ordered Cd0.875Zn0.125Se [P3m1] / PET-OMat-S (machine-learned potential) / mean atomic volume: 29 Å³ per atom
SnPbSSe, sheet / HSE06 / computed band-gap energy: 1.2 eV
ordered Ge0.5Si2.5N4 [I-4] / r2SCAN (remark: doubtful) / hole effective mass (harmonic mean over directions): 1.408 m_e
SnHfSe4 [R-3m] / PBE / mean atomic volume: 25 Å³ per atom